Bi₃Sr₄ (I4̄3d)
functional: r2SCAN+rVV10
shear modulus G: 17 GPa
Young's modulus of elasticity: 43 GPa

CaCoN (P4/mmm)
functional: DFT-r2SCAN
shear modulus G: 61 GPa
Young's modulus of elasticity: 153 GPa

Be₃₀La₂Si₃ (P6̄)
functional: DFT-r2SCAN
shear modulus G: 111 GPa
Young's modulus of elasticity: 248 GPa

Cs2Ca4SiAs2 (I4/mmm)
functional: DFT-r2SCAN
shear modulus G: 15 GPa
Young's modulus of elasticity: 38 GPa

Rb2TeSe3 (P213)
functional: r2SCAN+rVV10
shear modulus G: 3 GPa
Young's modulus of elasticity: 8 GPa

Li2ZnSiSe4 (I-42m)
functional: r2SCAN+rVV10
shear modulus G: 19 GPa
Young's modulus of elasticity: 50 GPa

Ti3V2Ru2 (R-3m)
functional: DFT-r2SCAN
shear modulus G: 98 GPa
Young's modulus of elasticity: 250 GPa

ZnAl2GeAs4 (P-42m)
functional: DFT-r2SCAN
shear modulus G: 44 GPa
Young's modulus of elasticity: 110 GPa